DFT results

Compound	System	Theory	Remark	Result
(101) surface of α-cristobalite SiO2 with 4.9 Q³ silanols per nm²	reaction Zn-O-H* + ZrCl4 → Zn-O-ZrCl3* + HCl (next cycle's ligand exchange; following O-H* + ZnMe2 → O-ZnMe* + CH4 and then O-ZnMe* + H2O → O-Zn(OH)* + CH4; the grafted Zn is bonded to one O and one OH of the surface), 1.63 nm² cell	HSE06-D3(BJ)//r2SCAN+rVV10	-	theoretical electronic gap of the thin slab model with its surface states prior to the reaction step 6.74 eV; ε_HOMO of the starting slab relative to the vacuum level -8.38 eV; vacuum-aligned lowest empty level of the slab before the surface reaction -1.64 eV; theoretical thin-slab band gap including surface states at the transition state 5.76 eV; theoretical post-reaction bandgap of the thin slab with surface states included and any volatile product desorbed 6.26 eV; highest occupied level of the slab relative to the vacuum level after the reaction and removal of any gaseous product -8.89 eV
(2×1) Si(100) with one fluorine atom chemisorbed on each atom of the surface dimers	etch step F2(g) → F (on a further Si) + F (on the site's neighbour Si), with the surface's P-Si and Si-Si parted (the first reaction of F2 near the Si-Si back bond of (*Si)2(*SiF)SiF; doped with P; P in place of a subsurface Si, two bonds from the site), 1.18 nm² cell	HSE06-D3(BJ)//r2SCAN+rVV10	a state is metallic, and so sensitive to the k-mesh; its electronic state is in doubt; its k-points omit Γ, so the gap may be too wide	theoretical thin-slab bandgap (before the etch step, surface states included) 0.00 eV
β-Si3N4(0001) surface with 6.0 NH2/nm² and 6.0 NH/nm²	reaction N-H* + N-Sn(NMe2)3* → (N)2Sn(NMe2)2* + HNMe2 (later ligand exchange; following N-H* + Sn(NMe2)4 → N-Sn(NMe2)3* + HNMe2; the grafted Sn is bonded to one NH of the surface), 1.50 nm² cell	r2SCAN+rVV10	may be largely strain	theoretical post-reaction bandgap of the thin slab with surface states included and any volatile product desorbed 3.59 eV
(2×1) Ge(100) with one iodine atom chemisorbed on each atom of the surface dimers	etch step (*Ge)2(*GeI)GeI + I2(g) → (*Ge)(*GeI)GeI2 + *GeI (I2 breaking the Ge-Ge back bond), 1.28 nm² cell	HSE06-D3(BJ)//r2SCAN+rVV10	its k-points omit Γ, so the gap may be too wide	theoretical thin-slab bandgap (before the etch step, surface states included) 1.51 eV; position of the slab's highest filled level prior to reaction, with the vacuum level set to zero -5.82 eV; LUMO level of the slab before the etch step (E_vac = 0) -4.31 eV; theoretical thin-slab band gap including surface states with the products adsorbed 1.34 eV